Calculated properties

2H-MoS2 (P63/mmc), N on S's site next to P on S's site, 2H polytype, at the measured lattice, charge 0, C3v symmetry / DFT (r2SCAN) (remark: the structure may be metastable in r2SCAN) / mean distance from N to 3 Mo neighbours (for the defect's N) 2.004 Å / bond length P-N (at the defect) 2.003 Å / net spin moment 0 μB